Computed values

## tetragonal LaPt3Ge [#99]
r²SCAN results
total DOS at the Fermi energy calculated with SOC: 0.58 per eV per atom

## orthorhombic Sc8Ru2Au [#44]
r²SCAN results
total DOS at the Fermi energy calculated with SOC: 0.74 per eV per atom

## hexagonal Ti3Ir2In3 [#189]
r²SCAN results
total DOS at the Fermi energy calculated with SOC: 0.27 per eV per atom

## rhombohedral Ta2Fe3Co [#166]
r²SCAN results
total DOS at the Fermi energy calculated with SOC: 0.66 per eV per atom
spin-orbit-corrected cohesive energy E_coh: 5.66 eV atom⁻¹